DFT results

CaBiVO5 in P-1 was studied in DFT (r2SCAN), where its stiffness coefficient c44 equals 30.1 GPa, its stiffness coefficient c55 equals 43.3 GPa, its stiffness coefficient c66 equals 24.3 GPa, its stiffness coefficient c14 equals -0.7 GPa, its stiffness coefficient c15 equals 5.0 GPa and its stiffness coefficient c16 equals -9.5 GPa.

Ti2VAl3 in Cmmm was studied in DFT (r2SCAN), where its stiffness coefficient c11 equals 157 GPa, its stiffness coefficient c12 equals 103 GPa, its stiffness coefficient c13 equals 72.6 GPa, its stiffness coefficient c22 equals 156 GPa, its stiffness coefficient c23 equals 79.4 GPa and its stiffness coefficient c33 equals 197 GPa.

Within DFT (r2SCAN), Ca4GdO(BO3)3 in Cm is found to have a stiffness coefficient c11 of 174 GPa, a stiffness coefficient c12 of 69.5 GPa, a stiffness coefficient c13 of 84.5 GPa, a stiffness coefficient c22 of 179 GPa, a stiffness coefficient c23 of 70.8 GPa and a stiffness coefficient c33 of 167 GPa.

C9H6FNO3S in P-1 was studied in r2SCAN+rVV10, where its stiffness coefficient c11 equals 19.5 GPa, its stiffness coefficient c12 equals 9.5 GPa, its stiffness coefficient c13 equals 7.1 GPa, its stiffness coefficient c22 equals 15.6 GPa, its stiffness coefficient c23 equals 9.1 GPa and its stiffness coefficient c33 equals 49.3 GPa.

Sc2Pt4AlGe in Amm2 was studied in DFT (r2SCAN), where its stiffness coefficient c11 equals 348 GPa, its stiffness coefficient c12 equals 131 GPa, its stiffness coefficient c13 equals 106 GPa, its stiffness coefficient c22 equals 198 GPa, its stiffness coefficient c23 equals 150 GPa and its stiffness coefficient c33 equals 205 GPa.

Within DFT (r2SCAN), CrV2S4 in C2/m is found to have a stiffness coefficient c44 of 71.3 GPa, a stiffness coefficient c55 of 63.6 GPa, a stiffness coefficient c66 of 64.0 GPa, a stiffness coefficient c15 of -13.0 GPa, a stiffness coefficient c25 of 10.8 GPa and a stiffness coefficient c35 of 15.6 GPa.

CaO2 in C2/c was studied in DFT (r2SCAN), where its stiffness coefficient c44 equals 61.3 GPa, its stiffness coefficient c55 equals 56.1 GPa, its stiffness coefficient c66 equals 40.2 GPa, its stiffness coefficient c15 equals 7.7 GPa, its stiffness coefficient c25 equals -11.8 GPa and its stiffness coefficient c35 equals -3.1 GPa.

Within DFT (r2SCAN), Mg2ZnSe2S in Cmc2_1 is found to have a stiffness coefficient c11 of 88.9 GPa, a stiffness coefficient c12 of 47.3 GPa, a stiffness coefficient c13 of 39.3 GPa, a stiffness coefficient c22 of 87.1 GPa, a stiffness coefficient c23 of 38.7 GPa and a stiffness coefficient c33 of 91.3 GPa.

ordered CdTe0.75S0.25 in Pmn2_1 was studied in r2SCAN+rVV10, where its stiffness coefficient c44 equals 11.6 GPa, its stiffness coefficient c55 equals 11.7 GPa and its stiffness coefficient c66 equals 12.9 GPa.

YAg3Sc2S6 in C2/m was studied in DFT (r2SCAN), where its stiffness coefficient c46 equals 13.5 GPa.

Y5Ag2 in C2/c was studied in DFT (r2SCAN), where its stiffness coefficient c11 equals 81.8 GPa, its stiffness coefficient c12 equals 45.3 GPa, its stiffness coefficient c13 equals 22.7 GPa, its stiffness coefficient c22 equals 80.3 GPa, its stiffness coefficient c23 equals 44.0 GPa and its stiffness coefficient c33 equals 73.3 GPa.

Within DFT (r2SCAN), Ta2Pt3S8 in Pbam is found to have a stiffness coefficient c11 of 40.8 GPa, a stiffness coefficient c12 of 15.7 GPa, a stiffness coefficient c13 of 10.7 GPa, a stiffness coefficient c22 of 56.1 GPa, a stiffness coefficient c23 of 13.6 GPa and a stiffness coefficient c33 of 172 GPa.

Within DFT (r2SCAN), MgCoNiGa in F-43m is found to have a stiffness coefficient c11 of 185 GPa, a stiffness coefficient c12 of 98.3 GPa and a stiffness coefficient c44 of 105 GPa.

Fe7Co4Ga in P-1 was studied in DFT (r2SCAN), where its stiffness coefficient c11 equals 312 GPa, its stiffness coefficient c12 equals 105 GPa, its stiffness coefficient c13 equals 131 GPa, its stiffness coefficient c22 equals 370 GPa, its stiffness coefficient c23 equals 75.2 GPa and its stiffness coefficient c33 equals 345 GPa.

Within r2SCAN+U, ZnNiF5 in P2_1/c is found to have a stiffness coefficient c46 of 13.9 GPa.

Within r2SCAN+rVV10, C22H18CoN2O10 in P-1 is found to have a stiffness coefficient c44 of 46.0 GPa, a stiffness coefficient c55 of 8.6 GPa, a stiffness coefficient c66 of 8.1 GPa, a stiffness coefficient c14 of -0.1 GPa, a stiffness coefficient c15 of 0.6 GPa and a stiffness coefficient c16 of 1.1 GPa.

Within DFT (r2SCAN), Nb2CrFe in Fm-3m is found to have a stiffness coefficient c11 of 361 GPa, a stiffness coefficient c12 of 116 GPa and a stiffness coefficient c44 of 62.5 GPa.

Within DFT (r2SCAN), ScTiCu4In2 in P4/mmm is found to have a stiffness coefficient c11 of 218 GPa, a stiffness coefficient c12 of 40.3 GPa, a stiffness coefficient c13 of 102 GPa, a stiffness coefficient c33 of 158 GPa, a stiffness coefficient c44 of 87.4 GPa and a stiffness coefficient c66 of 27.3 GPa.

Within r2SCAN+U+rVV10, Cs6Fe2O5 in C2/m is found to have a stiffness coefficient c46 of 7.4 GPa.

Within DFT (r2SCAN), SrP2 in P21/c is found to have a stiffness coefficient c11 of 77.6 GPa, a stiffness coefficient c12 of 23.6 GPa, a stiffness coefficient c13 of 26.7 GPa, a stiffness coefficient c22 of 65.6 GPa, a stiffness coefficient c23 of 25.0 GPa and a stiffness coefficient c33 of 87.6 GPa.

Within r2SCAN+rVV10, HfGe2F8 in C2/m (remark: elastically unstable) is found to have a stiffness coefficient c46 of 7.1 GPa.

Within DFT (r2SCAN), ordered Cd0.5Zn0.5S in Pna2_1 is found to have a stiffness coefficient c11 of 101 GPa, a stiffness coefficient c12 of 55.9 GPa, a stiffness coefficient c13 of 44.8 GPa, a stiffness coefficient c22 of 103 GPa, a stiffness coefficient c23 of 47.3 GPa and a stiffness coefficient c33 of 119 GPa.

Within DFT (r2SCAN), Sc2TiNiCu2Al3 in Amm2 is found to have a stiffness coefficient c44 of 69.4 GPa, a stiffness coefficient c55 of 94.7 GPa and a stiffness coefficient c66 of 107 GPa.

Within DFT (r2SCAN), CuSbAsO6 in C2/c is found to have a stiffness coefficient c46 of 2.3 GPa.